Computed values

monoclinic selenium oxydifluoride (SeOF2) (P2_1/m) / HSE12 / theoretical band gap 6.2 eV
tetragonal Sc2W (I4/mmm) / HSE / theoretical band gap 0.0 eV
orthorhombic carbon dioxide (CO2) (Pbcn), -2.25% (100) biaxial strain, out-of-plane dimension fixed / HSE06+D3 / theoretical band gap 8.4 eV
BiN2F5 (Immm), +1.5% biaxial strain in the (100) plane / HSE06+D3 / theoretical band gap 4.5 eV
rhombohedral ZnAlNSe (R3m) / HSE / theoretical band gap 0.3 eV
tetragonal HfTi4N5 (I4/mmm), [110] axis strained uniaxially by +0.75% / BEEF-vdW / theoretical band gap 0.0 eV
monoclinic InAl5P2As4 (Cm) / HSE / theoretical band gap 2.0 eV
monoclinic Pd4AuIn (C2/m) / GGA-PBEsol / theoretical band gap 0.0 eV
tetragonal Rb2CuAuCl2Br4 (I4/mmm) / PBE0 / theoretical band gap 1.8 eV
triclinic C10H4Cl2N2S (P-1), at p = 6 GPa / rVV10 / theoretical band gap 1.0 eV
monoclinic C28H16N2 (C2/c), at p = 6 GPa / LDA / theoretical band gap 1.1 eV
orthorhombic Zr4MoCN4 (Imm2) / HSE / theoretical band gap 0.0 eV
hexagonal NaICl2 (P6_3/mmc) / HSE / theoretical band gap 2.7 eV
triclinic C16H12N8Se2 (P-1) / HSE06+D3 / theoretical band gap 2.8 eV
monoclinic C12H6N2O2S2 (P2_1/c), at p = 6 GPa / r2SCAN0 / theoretical band gap 2.1 eV
cubic CaTiIrAl (F-43m) / HSE12s / theoretical band gap 1.2 eV